First-principles data

When 2H-MoS2 (space group P63/mmc) with V replacing 3.12% of the Mo atoms (5.8×10²⁰ cm⁻³) (bulk layered crystal, periodic array of neutral dopants, at the undoped r2SCAN+rVV10 lattice, no spin-orbit coupling) is calculated with HSE06 on r²SCAN+rVV10 geometries (remark: this method missed its lab check), the rigid-band c-axis hole optical mass of the dopant-free host at the same carrier concentration is 1.02 m₀ and the optical effective mass in the plane normal to c of the pure host with the Fermi level rigidly shifted to give the same hole density is 0.711 m₀.

We ran DFT-r2SCAN on InGaZnO4 (R3m) with Y on 11.1% of the Zn sites (1.4×10²¹ cm⁻³) (crystal with Ga and Zn in separate layers, periodic array of neutral dopants, at the undoped r2SCAN lattice, no spin-orbit coupling) (remark: the same calculation in HSE06 missed its lab check) and found that its conductivity effective mass along c (pristine host, rigid-band model, same electron density) is 0.519 m₀ and its optical effective mass for E ⊥ c (pure host, rigid bands, equal electron count) is 0.444 m₀.

When ZnO (P63mc) with Bi on 1.39% of the Zn sites (5.9×10²⁰ cm⁻³) (periodic array of neutral dopants, at the undoped r2SCAN lattice, no spin-orbit coupling) is calculated with TASK on r²SCAN geometries (remark: the same calculation in HSE06 missed its lab check), the conductivity effective mass along c (pristine host, rigid-band model, same electron density) is 0.386 m₀ and the optical effective mass for E ⊥ c (pure host, rigid bands, equal electron count) is 0.404 m₀.

We ran DFT-r2SCAN on InN (P63mc) with Ge on 1.39% of the In sites (4.5×10²⁰ cm⁻³) (periodic array of neutral dopants, at the undoped r2SCAN lattice, no spin-orbit coupling) (remark: the same calculation in HSE06 missed its lab check) and found that its conductivity effective mass along c (pristine host, rigid-band model, same electron density) is 0.314 m₀ and its optical effective mass for E ⊥ c (pure host, rigid bands, equal electron count) is 0.344 m₀.

We ran TASK on r²SCAN geometries on wurtzite CdSe (P6₃mc) in which 2.78% of the Cd sites hold In, a dopant density of 4.9×10²⁰ cm⁻³ (periodic array of neutral dopants, at the undoped r2SCAN+rVV10 lattice, no spin-orbit coupling) (remark: the same calculation in HSE06 missed its lab check) and found that its conductivity effective mass along c (pristine host, rigid-band model, same electron density) is 0.311 m₀ and its optical effective mass for E ⊥ c (pure host, rigid bands, equal electron count) is 0.357 m₀.

We ran LAK on r²SCAN geometries on the P-4m2 phase of InAlP2 with beryllium substituted for 6.25% of its indium atoms (6.8×10²⁰ dopants per cm³) (ordered alloy, periodic array of neutral dopants, at the undoped r2SCAN lattice, no spin-orbit coupling) (remark: the same calculation in HSE06 missed its lab check) and found that its rigid-band c-axis hole optical mass of the dopant-free host at the same carrier concentration is 0.775 m₀ and its optical effective mass in the plane normal to c of the pure host with the Fermi level rigidly shifted to give the same hole density is 0.668 m₀.

When γ-InSe (R3m) with Br on 3.12% of the Se sites (5.3×10²⁰ cm⁻³) (bulk layered crystal, periodic array of neutral dopants, site beside 3 In (in its layer's upper half, along z), at the undoped r2SCAN+rVV10 lattice, site symmetry 3m, no spin-orbit coupling) is calculated with HSE06 on r²SCAN+rVV10 geometries (remark: this method missed its lab check; another form is close in energy, and other methods may prefer it), the conductivity effective mass along c (pristine host, rigid-band model, same electron density) is 0.320 m₀ and the optical effective mass for E ⊥ c (pure host, rigid bands, equal electron count) is 0.336 m₀.

We ran LAK on r²SCAN geometries on rutile GeO2 (P42/mnm) containing 7.5×10²⁰ cm⁻³ substitutional F on O sites (1.04% site fraction) (periodic array of neutral dopants, at the undoped r2SCAN lattice, no spin-orbit coupling) (remark: the same calculation in HSE06 missed its lab check) and found that its conductivity effective mass along c (pristine host, rigid-band model, same electron density) is 0.360 m₀ and its optical effective mass for E ⊥ c (pure host, rigid bands, equal electron count) is 0.449 m₀.

When InGaZnO4 (R3m) with Ti on 4% of the Zn sites (4.9×10²⁰ cm⁻³) (crystal with Ga and Zn in separate layers, periodic array of neutral dopants, at the undoped r2SCAN lattice, no spin-orbit coupling) is calculated with DFT-r2SCAN (remark: the same calculation in HSE06 missed its lab check), the conductivity effective mass along c (pristine host, rigid-band model, same electron density) is 0.424 m₀ and the optical effective mass for E ⊥ c (pure host, rigid bands, equal electron count) is 0.411 m₀.

We ran LAK on r²SCAN+rVV10 geometries on 2H-WSe2 (P63/mmc) with V on 12.5% of the W sites (2.0×10²¹ cm⁻³) (bulk layered crystal, periodic array of neutral dopants, at the undoped r2SCAN+rVV10 lattice, no spin-orbit coupling) (remark: the same calculation in HSE06 missed its lab check) and found that its rigid-band c-axis hole optical mass of the dopant-free host at the same carrier concentration is 1.44 m₀ and its optical effective mass in the plane normal to c of the pure host with the Fermi level rigidly shifted to give the same hole density is 0.738 m₀.

We ran DFT-r2SCAN on Sb-doped InGaZnO4 (R3m, 25% of Zn sites substituted, 3.1×10²¹ cm⁻³) (crystal with Ga and Zn in separate layers, periodic array of neutral dopants, at the undoped r2SCAN lattice, site symmetry 1, no spin-orbit coupling) (remark: the same calculation in HSE06 missed its lab check; the host is distorted throughout the cell; another form is close in energy, and other methods may prefer it) and found that its conductivity effective mass along c (pristine host, rigid-band model, same electron density) is 1.01 m₀ and its optical effective mass for E ⊥ c (pure host, rigid bands, equal electron count) is 0.561 m₀.

We ran LAK on r²SCAN geometries on Zr_Ga-doped α-Ga2O3 (R-3c) at 6.25% Ga-site occupancy (2.6×10^21 cm^-3) (periodic array of neutral dopants, at the undoped r2SCAN lattice, no spin-orbit coupling) (remark: the same calculation in HSE06 missed its lab check; dopant states pin the Fermi level, so the carrier count is an estimate) and found that its conductivity effective mass along c (pristine host, rigid-band model, same electron density) is 0.530 m₀ and its optical effective mass for E ⊥ c (pure host, rigid bands, equal electron count) is 0.496 m₀.

When Si_Ga-doped α-Ga2O3 (R-3c) at 3.12% Ga-site occupancy (1.3×10^21 cm^-3) (periodic array of neutral dopants, at the undoped r2SCAN lattice, no spin-orbit coupling) is calculated with TASK on r²SCAN geometries (remark: the same calculation in HSE06 missed its lab check), the conductivity effective mass along c (pristine host, rigid-band model, same electron density) is 0.465 m₀ and the optical effective mass for E ⊥ c (pure host, rigid bands, equal electron count) is 0.438 m₀.

When wurtzite CdS (P6₃mc) in which 1.39% of the Cd sites hold Ga, a dopant density of 2.8×10²⁰ cm⁻³ (periodic array of neutral dopants, at the undoped r2SCAN+rVV10 lattice, no spin-orbit coupling) is calculated with DFT-r2SCAN (remark: the same calculation in HSE06 missed its lab check), the conductivity effective mass along c (pristine host, rigid-band model, same electron density) is 0.287 m₀ and the optical effective mass for E ⊥ c (pure host, rigid bands, equal electron count) is 0.314 m₀.

We ran TASK on r²SCAN geometries on rutile-phase GeO2 (space group P42/mnm) with 2.08% of the O atoms replaced by H (1.5×10²¹ cm⁻³) (periodic array of neutral dopants, at the undoped r2SCAN lattice, no spin-orbit coupling) (remark: the same calculation in HSE06 missed its lab check; dopant states pin the Fermi level, so the carrier count is an estimate) and found that its conductivity effective mass along c (pristine host, rigid-band model, same electron density) is 0.351 m₀ and its optical effective mass for E ⊥ c (pure host, rigid bands, equal electron count) is 0.433 m₀.

When InGaZnO4 (R3m) with [Ta_Ga] = 4.9×10²⁰ cm⁻³ (4% of all Ga sites) (crystal with Ga and Zn in separate layers, periodic array of neutral dopants, at the undoped r2SCAN lattice, no spin-orbit coupling) is calculated with DFT-r2SCAN (remark: the same calculation in HSE06 missed its lab check), the conductivity effective mass along c (pristine host, rigid-band model, same electron density) is 0.424 m₀ and the optical effective mass for E ⊥ c (pure host, rigid bands, equal electron count) is 0.411 m₀.

When iodine-doped 2H-MoSe2 (P63/mmc) at a doping concentration of 2.0×10²¹ cm⁻³ (6.25% of Se sites) (bulk layered crystal, periodic array of neutral dopants, at the undoped r2SCAN+rVV10 lattice, no spin-orbit coupling) is calculated with r²SCAN on r²SCAN+rVV10 geometries (remark: the same calculation in HSE06 missed its lab check), the conductivity effective mass along c (pristine host, rigid-band model, same electron density) is 0.777 m₀ and the optical effective mass for E ⊥ c (pure host, rigid bands, equal electron count) is 0.782 m₀.